Computed values

| Crystal | System | Functional | Remark | Result |
|---|---|---|---|---|
| α-cristobalite SiO2(101) with 4.9 single silanols per nm² | band of the antisymmetric Hf-Cl stretch of Cl bonded to Hf (one mode per cell) at the reacting site after the step Zn-O-H* + HfCl4 → Zn-O-HfCl3* + HCl (earlier: ZnMe2 binds at O-H and loses Me as CH4, then H2O replaces the grafted group's Me with OH, releasing CH4), 1.6 nm² cell | r2SCAN+rVV10 | not checked against measurements; the product may have lower forms; less sure, as it couples to atoms that were held | per-cell infrared absorption intensity for light polarized normal to the surface 69 km/mol |
| bare RuAl(110) | ordered monolayer of the carboxylic acid C13H26O2 (R-COOH → RCOO* + ½ H2, R = dodecyl), 5.32 molecules per nm², 2 per cell | rev-vdW-DF2 | this kind of calculation missed its lab check; r2SCAN+rVV10's magnetism here may be an artefact; such tilts were far too large | average chain tilt angle with respect to the surface normal 30.5 deg |
| a 2-atom Co cluster on bare Si(100), with buckled dimers (p(2×2)) | lowest form found, unreacted with the surface | rev-vdW-DF2 | the same calculation in r2SCAN+rVV10 missed its lab check; an atom lies within the surface; the lowest form lies wholly beneath the top layer; the intact adatom is only metastable; rests on an intact structure that is metastable against reacting with the surface; the flat form isn't level | energy per atom to break the cluster up completely into isolated adatoms on the surface -0.08 eV; detachment energy of one atom to an isolated adatom -0.15 eV |
| InGaZnO4 | recoiling O atom, layered, Ga/Zn-ordered structure, axes b < a < c, bonded to 1 Ga and 3 In, 182-atom cell at 0 K, kicked about 3° off [100], 62° from pointing at a bonded neighbour, on a line that passes 0.9 Å from the In atom 3.9 Å ahead | r2SCAN molecular dynamics | - | max. KE of any other atom (E$_{PKA}$ = 11.9 eV) 0.7 eV; max. KE of any other atom (E$_{PKA}$ = 13.1 eV) 1.0 eV |